{"compound": "LaLuAl2O6", "space_group": "I-42m", "system": "+2% biaxial strain in the (001) plane", "method": "HSE06@PBE", "calculated band gap [eV]": 5.83}
{"compound": "IrAs3", "space_group": "Im-3", "method": "WC", "remark": "doubtful: the gap is so narrow that the bands may be crossed or inverted", "calculated band gap [eV]": 0.10}